Calculated properties

Bi₂O₂Te (#160), at a pressure of 2 GPa
functional: HSE06@PBE
calculated E_gap: 0.58 eV

langasite-type Sr₃Ga₃Si₂TaO₁₄
functional: LDA
calculated E_gap: 3.97 eV

HfSnSi₂O₈ (#119)
functional: r2SCAN0
calculated E_gap: 5.49 eV

B11 TiCu, at a pressure of 8 GPa
functional: rev-vdW-DF2
calculated E_gap: 0.00 eV

HfSi₃O₈ (#5)
functional: PBE
calculated E_gap: 5.36 eV

NbPtSe2Te2 (Pm)
functional: PBE+D3(BJ)
calculated E_gap: 0.00 eV

ordered In₀.₅Ga₀.₅AlO₃ (#8)
functional: HSE06@PBE
calculated E_gap: 4.59 eV

CuNiBr4, sheet
functional: PBEsol
calculated E_gap: 0.00 eV

K₃InCl₆ (#225)
functional: LDA
calculated E_gap: 3.41 eV

InBN₂ (#155)
functional: rev-vdW-DF2
calculated E_gap: 0.00 eV

half-Heusler TiNiSn (F-43m)
functional: PBE
calculated E_gap: 0.43 eV

InP, biaxial ε∥ = -2%, (001) plane
functional: PBE+D4
calculated E_gap: 0.65 eV
experimental value: unstrained InP (F-43m): band gap 1.35 eV (300 K)

cubic PbTiO₃ (#221)
functional: PBEsol0
calculated E_gap: 3.37 eV

ordered Ge₀.₅Si₀.₅O₂ (#4)
functional: LDA
calculated E_gap: 4.14 eV

Si7C4Ge3 (R3m), at 3 GPa
functional: PBE+D2
calculated E_gap: 0.00 eV

MgSn₂O₅ (#63), uniaxial strain ∥ [010]: +2%
functional: PBEsol
calculated E_gap: 1.86 eV

sinoite (Si₂N₂O)
functional: PBE0@PBE
calculated E_gap: 7.15 eV

SrLaGaO4 (I4mm), +1.5% biaxial strain in the (110) plane
functional: PBEsol
calculated E_gap: 3.22 eV

Nb₂TaGeO₈ (#25), at a pressure of 8 GPa
functional: AM05
calculated E_gap: 0.00 eV

Ni4GeSi3 (Pm), +1.6% biaxial strain in the (001) plane
functional: PBEsol
calculated E_gap: 0.00 eV

ordered Hf₀.₅Ti₀.₅O₂ (#119), biaxial ε∥ = +2.4%, (001) plane
functional: LDA
calculated E_gap: 2.04 eV
experimental value: Hf0.5Ti0.5O2 (orthorhombic, Pbcn): optical gap 3.42 eV (film, annealed, indirect allowed transition, XPS Hf:Ti 0.38:0.62, optical absorption)

PtCoSi (#6), with the lattice vectors of PtPdSi
functional: RPBE
calculated E_gap: 0.00 eV

Ag4GeCS6 (Cm)
functional: r2SCAN
calculated E_gap: 0.66 eV

SiO₂ (#180), uniaxial strain ∥ [0001]: +1%
functional: HSE06@PBE
calculated E_gap: 7.50 eV
experimental value: unstrained SiO2 (amorphous, fused silica): band gap 9.0 eV (298 K)